Simulation summary

Calculations on hexagonal PbCdSe2 (P6_3mc) with DFT (PBEsol) yield a volume per atom of 29.5 Å3/atom.

Calculations on Li2HgSiS2Se2 (Fmm2) with DFT (LDA) yield an incompressibility of 45 GPa.

With DFT (PBEsol), we obtain for CaSb2RuO6 (R3) a volume per atom of 14.0 Å3/atom.

With DFT (r2SCAN), we obtain for rhombohedral La2NiAlO6 (R-3) (spins alternating (10-11) planes) a calculated energy gap of 0.66 eV.

With HSE06+D3(BJ), we obtain for triclinic C14H4Te12 (P-1) (at 1.5 GPa) a calculated energy gap of 0.43 eV.

With DFT (PBEsol), we obtain for MgCdY6Si4 (P4/mmm) a ρ of 4.808 g/cm^3, a mean nearest-neighbour (NN) spacing of 3.037 Å, an a-axis lattice constant of 3.622 Å, a unit-cell parameter c of 20.60 Å and a mean Si-site bond distance (CN = 8) of 3.034 Å.

Calculations on a two-dimensional crystal of AlSe (-1% biaxial strain in its plane) with MACE-MPA-0 (machine-learned potential) yield an energy relative to the unstrained structure of 1.668 meV atom⁻¹ and an average in-plane stress (tensile positive) of -0.912 N/m.

With r2SCAN+D3(BJ)-ATM, we obtain for monoclinic C6H4Br2O2Se (Pc) (at 1 GPa) (remark: doubtful) an electron effective mass of 1.04 mₑ.

With SCAN+rVV10, we obtain for monoclinic BiPSe3 (P2_1/m) a volume per atom of 25.4 Å3/atom.

With DFT (PBEsol), we obtain for orthorhombic Nb3HfO8 (Pmmm) (-2% uniaxial strain along [100]) a calculated energy gap of 0.00 eV.

With PET-OMat-S (machine-learned potential), we obtain for cubic TbFe4Au (F-43m) a volume per atom of 15.1 Å3/atom.

With MACE-MPA-0 (machine-learned potential), we obtain for hexagonal LuV2 (P6/mmm) (remark: doubtful: it relaxed to a cell whose proportions differ from the given one's by over 8%) a formation energy of 0.41 eV atom⁻¹.

With PBE0, we obtain for monoclinic PbSnZnSe3 (P2_1/m) a calculated E_g^dir of 2.024 eV.

Calculations on tetragonal La2CuAu3Sn4 (P-4m2) (+0.8% biaxial strain in the (110) plane) with MACE-MPA-0 (machine-learned potential) yield a volume per atom of 24.5 Å3/atom.

Calculations on trigonal CdHgSTe (P3m1) (+1.5% biaxial strain in the (11-20) plane) with DFT (PBEsol) yield a volume per atom of 30.0 Å3/atom.

Calculations on P4SeO7 (P-1) (at 4 GPa) with PET-OMAD-S+D3(BJ) (machine-learned potential) yield a volume per atom of 12.6 Å3/atom.

With optB86b-vdW, we obtain for trigonal SrScAg2Ga2 (P-3m1) a N(E) within ~0.2 eV of E_F of 0.526 states/eV per atom.

Calculations on rhombohedral LiGaMn2O6 (R3) (no spin) with WC (remark: doubtful: it includes the strain energy of another functional's geometry) yield an energy relative to the FM-initialized state of 946.8 meV per Mn atom.

With SevenNet-0 (machine-learned potential), we obtain for hexagonal CaAu3Ni2 (P6/mmm) (on the lattice of BaAu3Ni2) an incompressibility of 89 GPa.

With DFT (PBEsol), we obtain for orthorhombic Ta5C6 (Cmmm) (on the lattice of Ta5B6) a N(E) within ~0.4 eV of E_F of 0.354 states/eV per atom.

With DFT (r2SCAN), we obtain for Ca2Ni3CuGaSi (P3m1) a C33 of 112.1 GPa, a C44 of 18.86 GPa, a Poisson's ratio ν_H in the Hill approximation of 0.286, an aggregate compressional wave velocity V_P of 5.130 km/s, a transverse sound velocity v_t of the polycrystalline aggregate of 2.808 km/s and a Debye temperature from elastic constants of 359.0 K.

Calculations on tetragonal LuCuCoP2 (I-4m2) with DFT (LDA) yield a N(E) within ~0.2 eV of E_F of 0.297 states/eV per atom.

Calculations on trigonal InAlAs2 (P3m1) with hybrid DFT (HSE06) yield a calculated E_g^dir of 1.374 eV and an orientationally averaged effective hole mass (harmonic average) of 0.202 mₑ.

With RPA@r2SCAN, we obtain for rhombohedral ZnMoF6 (R-3) a formation energy of -2.47 eV atom⁻¹.

Calculations on triclinic ZnInGaSe3Te (P1) with HLE17 yield a calculated energy gap of 1.58 eV.

With DFT (PBEsol), we obtain for orthorhombic NiPt3Se4 (Fmmm) a calculated energy gap of 0.00 eV.

Calculations on tetragonal MgHgGe2P4 (I-4) with DFT (PBEsol) yield a lowest zone-center optical phonon frequency (negative if imaginary) of 56.59 1/cm.

Calculations on orthorhombic Ag2HgPbS2Te2 (Aem2) (on the lattice of Ag2HgGeS2Te2) with hybrid DFT (HSE06) yield a calculated E_g^dir of 0.262 eV and a median of the optical transition energies of 1.601 eV.

With HSE06+D3(BJ), we obtain for monoclinic ZrSeTe (C2/m) (remark: doubtful: it includes the strain energy of another functional's geometry) a formation energy of -1.27 eV atom⁻¹.

With DFT (LDA), we obtain for Ga2TeSe (P-3m1) a volume per atom of 26.2 Å3/atom.

With DFT (r2SCAN), we obtain for tetragonal Ga2TeS (P4/mmm) (at 1 GPa) a N(E) within ~0.2 eV of E_F of 0.322 states/eV per atom and a Fermi-surface average of v_F of 9.368 10⁵ m/s.

Calculations on triclinic C6H12N2PdS4 (P-1) with rVV10 yield a volume per atom of 11.1 Å3/atom.